At the r²SCAN level, ScPtP (Pnma) shows an elastic stiffness constant C44 of 84.2 GPa, an elastic stiffness constant C55 of 80.8 GPa and an elastic stiffness constant C66 of 75.9 GPa.
According to r²SCAN, SrLa2In6 (P6/mmm) has a volume per atom of 28.8 A^3/atom.
At the r²SCAN level, Mg4GaGe3 (Pmm2) shows a C_abs/V of a small sphere in water (400–700 nm) of 7.3 μm²/μm³ and a C_abs/V of a small sphere in water (700–1350 nm) of 7.4 μm²/μm³.
According to r²SCAN, Rb2Ti4O9 (C2/m) has a m*_DOS (electrons) of 5.7 m0, an effective conduction band density of states (300 K) of 3.4e+20 cm⁻³, a splitting between the lowest and second-lowest conduction bands of 0.05 eV, a hole effective mass of 9.8 m0, a hole DOS effective mass of 11 m0 and an effective density of states for holes at room temperature of 8.9e+20 cm⁻³.
At the r²SCAN level, LaNiGe2 (Cmmm) shows a distance between the nearest nickel and germanium atoms of 2.34 angstrom and a distance between the nearest lanthanum and germanium atoms of 3.21 angstrom.
According to r²SCAN, MgAuZn (I4mm) has an absorptive part of the interband relative permittivity at 0.5 eV of 32, an absorptive part of the interband relative permittivity at 0.75 eV of 17, an absorptive part of the interband relative permittivity at 1 eV of 17, an absorptive part of the interband relative permittivity at 1.25 eV of 28, an absorptive part of the interband relative permittivity at 1.5 eV of 24 and an absorptive part of the interband relative permittivity at 2 eV of 16.
According to r²SCAN, CaNb2Al4 (I4/mmm) (remark: metallic, and in good metals electrons carry most of the heat) has a B/G of 1.57, a longitudinal speed of sound of 6.67 km s⁻¹, a transverse speed of sound of 3.91 km s⁻¹, a mean sound velocity vm of 4.34 km s⁻¹, a ΘD of 486 K and a minimum phonon thermal conductivity of 1.1 W/mK.
According to r²SCAN, Sc2PdGa (Fm-3m) has a CIE L* of 66, an a* value of -1, a b* coordinate in CIELAB colour space of 0.00 and a CIELAB chroma C* of 1.